DFT results

When a surface Ir atom (bonded to 9 Ir, and to Hf of the adsorbate; level with the adsorbate-free surface's top heavy atom; one of 2 alike) beside intact adsorbed Hf(NEtMe)4 on bare Ir(111) (coverage 0.63 per nm²) is calculated with r2SCAN+rVV10, the shortest bond length Ir-Ir is 2.68 Å, the longest bond length Ir-Ir is 2.77 Å and the bond length Ir-Hf (to the adsorbate) is 2.92 Å.